amorphous form of In2O3, In atom (bonded to 6 O; 3.89 Å from the defect) at interstitial H (charge -1; as a hydroxyl; nearest metals In at 2.7 Å, In at 2.8 Å, In at 2.9 Å, In at 3.0 Å and In at 3.1 Å) by LAK on r2SCAN geometries (remark: such values missed their lab check, which had only other elements; a learned potential made the glass; it may ionize in a larger cell; metals trap two of the electrons, and in HSE06 such forms are almost never as stable as charge +1) => quadrupole coupling constant C_Q of ¹¹⁵In -84 MHz
the aqueous oxidation of the Si-Ge bond of SiF3-GeH3 (a cluster model of SiGe) by HO2⁻, 3 further explicit waters, etchant at 1 mol/L, multistep oxidation by ωB97M-V/SMD//B3LYP-D4 (remark: this method missed its lab check; the change with temperature is unreliable; ωB97M-V's barriers for Ge and SiGe are far above those from measured etch rates) => overall free-energy barrier ΔG‡ (80 °C, largest climb from the reactants or any earlier minimum) 43.5 kJ/mol, log10 of the Eyring rate constant per bond (s⁻¹) at 80 °C and 1 M etchant 6.4